[r²SCAN+rVV10] amorphous GeS2, reaction S-S + CH3OH → S-OCH3 + H-S of one molecule with one S-S bond, at one 2.06 Å bond picked as typical, with the attacked S bonded to 1 S and 1 Ge, and the leaving S to 2 S at an angle of 107° to the bond, with the molecule beside it, before it reacts (remark: a learned potential made the glass): net Bader charge of the sulfur atom under attack = -0.31 e, QTAIM charge of the leaving S atom = 0.03 e, AIM charge on the oxygen atom from the reactant molecule = -1.18 e, net Bader charge on the transferring H = 0.60 e